Task: estimate the DFT (PBEsol) result for Heusler MnNi2Sn (Fm-3m) (-2% uniaxial strain along [110]).
Answer: density of states N(E) averaged over approximately E<sub>F</sub> ± 0.2 eV 0.656 states/eV per atom, mean Fermi velocity ⟨v<sub>F</sub>⟩ 4.260 10⁵ m/s, near-E<sub>F</sub> spin polarization -28.06 %, largest on-site spin moment 3.451 Bohr magnetons, E<sub>strained</sub> − E<sub>unstrained</sub> 1.223 meV per atom and uniaxial tensile stress (negative in compression) -1.428 GPa

Task: estimate the DFT (PBEsol) result for HfTiGe2 (Amm2).
Answer: volume per atom 16.9 Å³ per atom

Q: What does DFT (PBEsol) give for MnFePtPd (Cmmm) (-1% biaxial strain in the (001) plane)?
A: The volume per atom is 13.6 Å³ per atom.

Q: What does PET-MAD-S 1.6 (machine-learned potential) give for Hf1 N2 Zr1 (C2/m, No. 12) (+3% uniaxial deformation along [001])?
A: The volume per atom is 12.0 Å³ per atom.

Q: What does GFN1-xTB (tight binding) give for Al1 Ga2 In1 P4 (Cm, No. 8) (+1.5% [010]/[001] shear strain)?
A: The E<sub>strained</sub> − E<sub>unstrained</sub> is 0.567 meV per atom and the shearing stress is 0.531 GPa.

Task: estimate the DFT (LDA) result for Na1 O6 Sr1 Ta2 (Cmmm, No. 65) ((001)-plane biaxial strain: +1%).
Answer: maximum first-shell bond length around oxygen 1.996 angstrom and (001) out-of-plane strain -0.452 %

Task: estimate the DFT (LDA) result for C54 TiSi<sub>2</sub> (-1% uniaxial deformation along [010]).
Answer: density of states N(E) averaged over approximately E<sub>F</sub> ± 0.2 eV 0.367 states/eV per atom, E<sub>strained</sub> − E<sub>unstrained</sub> 1.515 meV per atom and uniaxial tensile stress (negative in compression) -3.557 GPa

Task: estimate the DFT (PBEsol) result for Ge1 Si7 (I-42m, No. 121).
Answer: electron effective mass 0.32 m_e

Task: estimate the PBEsol+D3 result for As2 Sr1 Zn2 (P-3m1, No. 164).
Answer: volume per atom 21.4 Å³ per atom

Q: What does MACE-MPA-0 (machine-learned potential) give for Ag9 Ni1 (P-6m2, No. 187)?
A: The volume per atom is 17.4 Å³ per atom.

Task: estimate the PBE+U result for Ca4GdB3O10 (Cm).
Answer: magnetization M 0.39 Bohr magnetons per atom

Task: estimate the DFT (PBEsol) result for C1 N1 Nb1 Ta1 (P6<sub>3</sub>mc, No. 186).
Answer: density of states N(E) averaged over approximately E<sub>F</sub> ± 0.2 eV 0.304 states/eV per atom

Task: estimate the optB88-vdW result for Co6 Fe1 Pt7 (P4/mmm, No. 123).
Answer: calculated energy band gap 0.00 eV

Task: estimate the DFT (PBE) result for Nd2Fe3MnGe4 (P-4m2).
Answer: volume per atom 17.2 Å³ per atom

Task: estimate the DFT (PBEsol) result for Ti4Si3Ge (P2/m) (-0.8% uniaxial strain along [001]).
Answer: unit cell dimension a 4.300 angstrom, lattice constant b 3.629 angstrom, cell length c 7.480 angstrom, D<sub>calc</sub> 4.967 g/cm^3, mean nearest-neighbour distance 2.594 angstrom and min. Ge–1NN distance 2.639 angstrom

Task: estimate the PBE+D3(BJ) result for InGa2AlO6 (R3) (+1% biaxial strain in the (0001) plane).
Answer: calculated minimum direct band gap 2.411 eV

Task: estimate the PBE+U result for Eu2 Lu1 Rh2 Si3 (Cmcm, No. 63).
Answer: formation energy -0.74 eV atom⁻¹

Q: What does Buckingham (force field) give for rutile TiO<sub>2</sub> (-0.75% uniaxial deformation along [001])?
A: The E<sub>strained</sub> − E<sub>unstrained</sub> is 0.654 meV per atom and the uniaxial tensile stress (negative in compression) is -2.767 GPa.

Q: What does PET-OMAD-S+D3(BJ) (machine-learned potential) give for As1 Sb1 Se1 Te2 (P2<sub>1</sub>/m, No. 11)?
A: The volume per atom is 26.0 Å³ per atom.

Q: What does DFT (PBE) give for Ge3 La1 Rh1 (I4mm, No. 107) ((001)-plane biaxial strain: +1%)?
A: The density of states N(E) averaged over approximately E<sub>F</sub> ± 0.2 eV is 0.362 states/eV per atom, the E<sub>strained</sub> − E<sub>unstrained</sub> is 1.911 meV per atom and the average in-plane stress (tensile positive) is 1.531 GPa.

Q: What does DFT (r2SCAN) give for Fe1 Ge2 O7 Pb2 (P-42<sub>1</sub>m, No. 113)?
A: The calculated band gap on the k-point mesh, which may exceed the true gap (0 if below 0.1 eV) is 0.12 eV.

Task: estimate the DFT (PBE) result for a sheet of Bi5SbS9.
Answer: mean nearest-neighbour distance 2.748 angstrom, distance between the outermost atomic planes 6.623 angstrom, unit cell dimension a 6.990 angstrom and mean first-shell distance ⟨R⟩ for the S site 2.863 angstrom

Task: estimate the PET-OMat-S (machine-learned potential) result for Pb2ZrTiO6 (P4/mmm).
Answer: shear modulus (VRH average) 82.66 GPa, Hill Young's modulus E<sub>H</sub> 211.8 GPa, ΔE relative to R3m 35.01 meV per atom, ν<sub>VRH</sub> 0.281, isotropic aggregate V<sub>P</sub> 5.848 km/s and v<sub>t</sub> (polycrystal) 3.227 km/s
In experiments on PbZr0.5Ti0.5O3 (alloy), the shear modulus is 30 GPa (ceramic, sample possibly porous).

Task: estimate the PET-OMat-S (machine-learned potential) result for As1 B1 Ga1 Sb1 (R3m, No. 160) (remark: without LO-TO splitting).
Answer: highest Γ-point phonon frequency 582 1/cm